First-principles data

Calculations on FeTa5 [Cmmm, No. 65] (spins ferromagnetic) with PBEsol yield a formation energy of -0.02 eV per atom. With OFR2, we obtain for Zr4PtCu [I422] a formation energy of -0.47 eV per atom.